[transition-state theory on r²SCAN+rVV10] amorphous HfO₂ with 6.7 OH/nm², reaction [C6H6N]* + GaCl3 → Cl* + [C6H6N]GaCl2 at a full inhibitor layer of aniline (bound by aniline + OH* → C6H6N* + H2O; 4.2 per nm²), less one molecule per cell,, supercell area 1.19 nm², p_gas = 10 Pa (remark: not checked against measurements; from a constrained structure, not a true saddle; in the adsorbed product the ligand only bridges to the surface; one patch of a glass that a learned potential made; with estimated vibrations): log10(net TOF / s⁻¹) at 150 °C, without competing reactions = 4.2, log10(net TOF / s⁻¹) at 250 °C, without competing reactions = 4.1, log10(net TOF / s⁻¹) at 350 °C, without competing reactions = 3.7
[transition-state theory on optB88-vdW//r²SCAN+rVV10] bare TiN(100) slab, reaction [C4H9S]* + GaMe3 → Me* + [C4H9S]GaMe2 (GaMe3 = trimethylgallium) at a full inhibitor layer of butanethiol (bound by BuSH → C4H9S* + ½ H2; 5.6 per nm²), less one molecule per cell,, supercell area 1.78 nm², p_gas = 10 Pa (remark: not checked against measurements; from a constrained structure, not a true saddle; in the adsorbed product the ligand only bridges to the surface; the products lie above the transition state; the reference layer relaxed to a lower form; the separated products may be too high; the top may be a constrained point on the way into the layer; with estimated vibrations): log10(net TOF / s⁻¹) at 150 °C, without competing reactions = -14.8, log10(net TOF / s⁻¹) at 250 °C, without competing reactions = -10.9, log10(net TOF / s⁻¹) at 350 °C, without competing reactions = -8.2
[transition-state theory on optB88-vdW//r²SCAN+rVV10] Ru (0001), bare, reaction Ru(EtCp)2 → C14H17Ru* + H* (by C-H scission; Ru(EtCp)2 = bis(ethylcyclopentadienyl)ruthenium) at a full inhibitor layer of butyltrihydroxysilane (bound by Si(nBu)(OH)3 → SiC4H11O3* + ½ H2; 5.1 per nm²), supercell area 1.57 nm², p_gas = 10 Pa (remark: not checked against measurements; from a constrained structure, not a true saddle; the final products' energy is unknown; with estimated vibrations): log10(net TOF / s⁻¹) at 150 °C, without competing reactions = -51.2, log10(net TOF / s⁻¹) at 250 °C, without competing reactions = -41.8, log10(net TOF / s⁻¹) at 350 °C, without competing reactions = -35.3
[transition-state theory on optB88-vdW//r²SCAN+rVV10] amorphous SiO₂ with 4.1 OH/nm², reaction O-[C3H9Si]* + Al(iBu)3 → O-Al(iBu)2* + [C3H9Si]iBu (Al(iBu)3 = triisobutylaluminium) at a full inhibitor layer of (dimethylamino)trimethylsilane (bound by SiMe3(NMe2) + H* → SiC3H9* + C2H7N; 2.8 per nm²), supercell area 1.45 nm², p_gas = 10 Pa (remark: not checked against measurements; from a constrained structure, not a true saddle; one patch of a glass that a learned potential made; the slab has a lower form; with estimated vibrations): log10(net TOF / s⁻¹) at 150 °C, without competing reactions = -19.2, log10(net TOF / s⁻¹) at 250 °C, without competing reactions = -16.3, log10(net TOF / s⁻¹) at 350 °C, without competing reactions = -14.3
[transition-state theory on optB88-vdW//r²SCAN+rVV10] Cu (111), bare, reaction Ru(EtCp)(dmpd) → C14H19Ru* + H* (by C-H scission; Ru(EtCp)(dmpd) = (2,4-dimethylpentadienyl)(ethylcyclopentadienyl)ruthenium) at a full inhibitor layer of acetylacetone (enol) (bound by Hacac → C5H7O2* + ½ H2; 2.7 per nm²), supercell area 1.48 nm², p_gas = 10 Pa (remark: not checked against measurements; an unconfirmed saddle; assumes that the H is carried off; the inhibitors move aside, over an unknown barrier; with estimated vibrations): log10(net TOF / s⁻¹) at 150 °C, without competing reactions = -17.7, log10(net TOF / s⁻¹) at 250 °C, without competing reactions = -14.5, log10(net TOF / s⁻¹) at 350 °C, without competing reactions = -12.3
[transition-state theory on r²SCAN+rVV10] W (110), bare, reaction SiH3(NSi2H6) → SiH2(NSi2H6)* + H* at a full inhibitor layer of aniline (bound by aniline → C6H6N* + ½ H2; 2.7 per nm²), less one molecule per cell,, supercell area 1.48 nm², p_gas = 10 Pa (remark: not checked against measurements; from a constrained structure, not a true saddle; with estimated vibrations): log10(net TOF / s⁻¹) at 150 °C, without competing reactions = 4.4, log10(net TOF / s⁻¹) at 250 °C, without competing reactions = 4.3, log10(net TOF / s⁻¹) at 350 °C, without competing reactions = 4.3
[transition-state theory on r²SCAN+rVV10] amorphous Al₂O₃ with 7.2 OH/nm², reaction O-H* + WOCl4 → O-WOCl3* + HCl at a full inhibitor layer of (dimethylamino)trimethylsilane (bound by SiMe3(NMe2) + H* → SiC3H9* + C2H7N; 2.7 per nm²), less one molecule per cell,, supercell area 1.11 nm², p_gas = 10 Pa (remark: not checked against measurements; one patch of a glass that a learned potential made; the slab has a lower form; with estimated vibrations): log10(net TOF / s⁻¹) at 250 °C, without competing reactions = 4.1, log10(net TOF / s⁻¹) at 400 °C, without competing reactions = 4.0, log10(net TOF / s⁻¹) at 550 °C, without competing reactions = 3.8
[transition-state theory on HSE06-D3(BJ)//r²SCAN+rVV10] H/Si₀.₅Ge₀.₅(100)-(2×1) (two H per dimer, one on each atom), reaction MoOCl4 → MoOCl3* + Cl* (opening one of the surface's Si-Ge bonds), supercell area 1.22 nm², p_gas = 10 Pa (remark: r2SCAN+rVV10 missed its lab check on sticking probabilities; a lower path may exist; a spin crossing wasn't calculated; a structure isn't fully relaxed; an electron probably moves on adsorption; its electronic state is in doubt; one random arrangement of the alloy; other bonds change too; the product can fall back, so it assumes a further step that takes 1 s; with estimated vibrations): log10(net TOF / s⁻¹) at 150 °C, without competing reactions = 0.1, log10(net TOF / s⁻¹) at 250 °C, without competing reactions = -2.5, log10(net TOF / s⁻¹) at 350 °C, without competing reactions = -4.3, log10(net TOF / s⁻¹) at 450 °C, without competing reactions = -5.6